Zn2GeSiAs4 [I-4], (211) surface
functional: r2SCAN
surface energy: 0.8 J/m²

MgOsB$_2$(012) [Pnma]
functional: r2SCAN
surface energy: 2.0 J/m²

KCuO [I4/mmm]
functional: HSE06
calculated band gap: 2.8 eV

NbMoTe4 [Pmn21]
functional: HSE06
calculated band gap: 0.0 eV

HgZn$_{11}$Ga$_4$S$_{16}$Cl$_4$ [P$\bar{4}$]
functional: r²SCAN+rVV10
formation energy: -1.0 eV per atom

SrMgGe [P4/nmm]
functional: r2SCAN
shear modulus: 33 GPa
Young's modulus: 80 GPa

FePt$_8$ [I4/mmm]
functional: r2SCAN
bulk modulus: 261 GPa

Lu$_{15}$TaW$_7$TcO$_{48}$ [P1]
functional: r2SCAN
formation energy: -3.2 eV per atom